Computed values

r²SCAN+rVV10 predicts that trigonal ZnSiP2 (zinc silicon diphosphide) (space group P3m1) has a formation energy of -0.24 eV per atom. Experimentally, ZnSiP2 (I-42d) has a formation enthalpy of -123.9 kJ/mol.
PET-OMAD-S+D3(BJ) (machine-learned potential) predicts that tetragonal YSc2InN4 (space group I-4m2) (-0.75% equibiaxial strain in (001)) has an atomic volume of 11.9 Å³ per atom.
DFT (PBEsol) gives rhombohedral Hf3Zr2O10 (space group R-3m) (+3% equibiaxial strain in (10-10)) a hole conductivity effective mass (directional harmonic mean) of 0.707 m_e, an E(ε) − E(0) of 19.85 meV atom⁻¹ and an average in-plane stress (σxx + σyy)/2 (tensile > 0) of 9.856 GPa.
DFT (PBE) predicts that cubic Be2Ge (space group Fm-3m) has an atomic volume of 13.0 Å³ per atom.